Simulation summary

Within r²SCAN+rVV10, tetragonal SnCuAg2S4 (I-42m) is found to have a ΔHf of -0.3 eV/atom.
rhombohedral Al3Hf2Li (R-3m) was studied in r²SCAN, from the Fermi surface, where its ⟨ħω_p⟩ equals 2.93 eV.
Within the study of adsorption in HSE06 (starting from r²SCAN's structures), the (100) surface of orthorhombic Pd6Se (Pnma) is found to have a C adsorption energy (HSE06) of 1.014 eV.
Within r2SCAN, tetragonal Ag3Cu7 (P4/mmm) is found to have a bulk modulus of 135 GPa.
Within r2SCAN, orthorhombic platinum monogermanide is found to have an elongation of the crystal's equilibrium form of 1.03, a flatness of the Wulff polyhedron of 1.16, a fraction of the Wulff shape covered by the predominant {hkl} family of 34.6 %, a weighted surface energy γ̄ (Wulff shape) of 1.05 J/m², an energy of formation of a 5 nm nanocrystal of -0.332 eV/atom and a degree of sphericity of the equilibrium crystal habit of 0.93.
The (110) surface of Heusler InZrAu2 was studied in r²SCAN+rVV10, where its specific surface energy equals 1.4 J/m².
Within r2SCAN, hexagonal Ti2Hf3Sb3 (P6_3/mcm) is found to have a magnetic moment of 0.0 Bohr magnetons per atom.
Within r2SCAN, interstitial Ne in Mo4N3 (Imm2) (remark: in a cell of 21 atoms) is found to have a Ne binding energy (one added atom) of -7.55 eV and a volume change on inserting one Ne atom of 15.2 Å3.
tetragonal Pb2BrClF2 (P4/nmm) was studied in r²SCAN+rVV10, where its atomic volume equals 21 Å³/atom.
Within DD-r²SCANH with spin-orbit coupling, orthorhombic barium metavanadate (C222) is found to have a calculated energy gap of 5.5 eV.
Within the study of a defect (r²SCAN+rVV10, against HSE06's band edges), interstitial C in BaGa2Sb2 (Pnma) is found to have a defect formation energy (DFE) with EF at the center of the band gap, under defect-favoring growth conditions of 3.22 eV and an interstitial formation energy at mid-gap (elemental reference) of 3.22 eV.
orthorhombic LuCaNaF6 (Imm2) was studied in r²SCAN+U, at the ground state's structure, where its estimated depth of the Ce³⁺ 5d level below the conduction band edge equals 1.57 eV.